Task: estimate the r2SCAN meta-GGA result for Ba on Hf's site next to a vacancy of O in monoclinic HfO2 in P21/c (on the O site with 3 Hf neighbours at a mean 2.08 Å, net spin 0 μB at charge +2 and 1 μB at charge +1) (remark: one charge is never the lowest (negative U); one vibration describes it poorly; such values missed their lab check).
Answer: effective phonon energy at charge +2, +2/+1 configuration coordinate 51 meV and effective phonon energy at charge +1, +2/+1 configuration coordinate 27 meV